Simulation summary

Ba2BC2N2(CN) (Cm), compare: mixture
functional: GGA-PBE
volume per atom (PBE): 18.99 A^3/atom
GGA-PBE formation energy E_form: -0.332 eV atom⁻¹

orthorhombic Zn2B2O5 (Imm2)
functional: r²SCAN
magnetic moment per atom: 0.00 Bohr magnetons per atom